DFT results

DFT (r2SCAN) run on ordered Ba0.5Sr0.5Mg2As2 (C2/m) finished: formation enthalpy = -1.16 eV/atom
DFT-PBEsol run on Al3Ni2 (Immm), (100)-plane biaxial strain: -2% finished: atomic volume = 12.8 Å^3/atom